DFT results

CdRhSi2 (space group P4/nmm) (on the lattice of ZnRhSi2) was studied in v2-sregTM, where its near-Fermi-level density of states (DOS, window half-width ≈ 0.2 eV) equals 0.272 states/eV per atom.
Within DFT (PBEsol), Co1 Ni1 Ti2 (space group I4/mmm) is found to have an average volume per atom of 12.9 Å^3/atom.
Within DFT (r2SCAN), Be2 Hg1 Se5 Zn2 (space group R3m) (-1.5% uniaxial strain along [11-20]) is found to have an average transverse strain of 0.414 %.
Within MACE-MPA-0 (machine-learned potential), Ag2 Si1 Te3 (space group Imm2) is found to have a lowest optical phonon frequency at Γ (imaginary shown as negative) of 26.86 cm⁻¹.
Within TPSS, Au1 Ni1 (space group R$\bar{3}$m) (on the lattice of PdAu) is found to have a calculated band gap E$_g$ of 0.00 eV.
Within rVV10, thiourea (space group P2$_1$2$_1$2) is found to have an average electron effective mass of 1.21 m_e.
Cd1 Cu2 Se4 Si1 (space group Ama2) was studied in DFT (PBEsol), where its calculated band gap E$_g$ equals 0.00 eV.
Ir4 Pd1 Ta5 (space group P4/mmm) was studied in PET-MAD-S 1.6 (machine-learned potential), where its lowest optical phonon frequency at Γ (imaginary shown as negative) equals 36.91 cm⁻¹.
Within DFT (r2SCAN), B4 Co1 Fe2 La2 Pt1 (space group C222) (-0.75% uniaxial strain along [001]) is found to have a length of lattice vector a of 5.258 Å, a lattice constant b of 10.24 Å, a cell length c of 5.216 Å, a density of 8.121 g/cm^3, an average nearest-neighbor distance of 2.195 Å and a shortest center-to-vertex distance in the B coordination polyhedron of 1.933 Å.
Within DFT (PBEsol), Nb7 Si1 (space group I4/mmm) is found to have a reflectance (589 nm) of 62.00 %, a 589 nm refractive index of 2.699, an absorption index k at 589 nm of 3.838, a 193 nm refractive index of 1.028 and an absorption index k at 193 nm of 2.754.
Co3 Ge4 Pt1 (space group C2/m) (on the lattice of Co3NiGe4) was studied in DFT (r2SCAN), where its calculated band gap E$_g$ equals 0.00 eV.
TlIrS2 (space group P63/mmc) was studied in DFT (PBEsol), where its elastic constant C$_{33}$ equals 68.44 GPa, its elastic constant C$_{44}$ equals 18.78 GPa, its Voigt-Reuss-Hill Poisson ratio ν$_{VRH}$ equals 0.350, its polycrystalline longitudinal sound velocity equals 3.347 km s⁻¹, its shear sound speed (polycrystalline) equals 1.609 km s⁻¹ and its elastic Debye temperature θ$_D$ equals 199.1 K.
Within BEEF-vdW, GeSi5 (space group P2/c) (+1% biaxial strain in the (001) plane) is found to have an orientationally averaged effective hole mass (harmonic average) of 0.205 m_e, a strain-induced change in total energy of 2.035 meV atom⁻¹ and an average in-plane normal stress (+ tensile, − compressive) of 1.583 GPa.
Within DFT (r2SCAN), Co1 V7 (space group Im$\bar{3}$m) is found to have a length of lattice vector a of 5.876 Å, a density of 6.802 g/cm^3 and an average nearest-neighbor distance of 2.544 Å.
Within DFT (r2SCAN), Fe1 La2 Mg1 O6 (space group C2/m) (at 4 GPa) (remark: doubtful: the cells may be in different spin or electronic states, so their differences needn't come from the stated change) is found to have a length of lattice vector a of 9.398 Å, a lattice constant b of 5.359 Å, a cell length c of 5.474 Å, a density of 6.699 g/cm^3, an average nearest-neighbor distance of 1.990 Å and a shortest center-to-vertex distance in the Fe coordination polyhedron of 1.862 Å.
Within hybrid DFT (HSE06), lithium thioantimonate (space group I4/mmm) (at 4.5 GPa) is found to have a calculated band gap E$_g$ of 0.00 eV.
Within PBEsol+SOC, Al4 Co5 Fe1 (space group P4/mmm) is found to have a near-Fermi-level density of states (DOS, window half-width ≈ 0.2 eV) of 0.445 states/eV per atom, a largest single-site spin moment (m$_{max}$) of 2.758 μB and a magnitude of the largest atomic orbital magnetic moment of 0.051 μB.
Co2 Sn4 Zn1 (space group R$\bar{3}$m) was studied in PET-OMat-S (machine-learned potential), where its average volume per atom equals 19.7 Å^3/atom.
La2 Ni1 Pd1 Pt8 (space group P6/mmm) was studied in hybrid DFT (HSE06) (remark: doubtful: it includes the strain energy of another functional's geometry), where its formation energy per atom equals -0.82 eV atom⁻¹.
Co1 Ni1 Si2 V2 (space group P$\bar{4}$m2) (-0.5% biaxial strain in the (001) plane) was studied in AM05 (remark: doubtful), where its net spin moment equals 0.00 Bohr magnetons per atom.
Within MS-B86bl, Ag1 Au2 Ni3 Pb2 (space group Amm2) (remark: doubtful: it includes the strain energy of another functional's geometry) is found to have a formation energy per atom of 0.22 eV atom⁻¹.
Within mBEEF, Co1 Fe1 Sc1 (space group Imma) is found to have a net spin moment of 1.01 Bohr magnetons per atom.
Within PET-OMat-S (machine-learned potential), Nb2Mn4GeSi (space group P4/mmm) is found to have a B$_0$ of 218 GPa.
Ir2 Ta1 (space group Fd$\bar{3}$m) was studied in MACE-MPA-0 (machine-learned potential), where its B$_0$ equals 333 GPa.